First-principles data

When the band of the rock of CH3 bonded to Si (mixed with the antisymmetric Si-C stretch of CH3 bonded to Si; the 2nd highest in wavenumber of 3 such; 2 modes per cell) at the reacting site before the step O-SiMe3* + ZnEt2 → O-ZnEt* + SiMe3Et (earlier: SiMe3(NMe2) binds at O-H and loses NMe2 as HNMe2) on OH-terminated α-cristobalite SiO2(101) with 4.9 single Si-OH groups per nm² (supercell cross-section 1.6 nm²) is calculated with rev-vdW-DF2 (remark: not checked against measurements), the infrared intensity per cell for polarization perpendicular to the surface is 0.2 km/mol.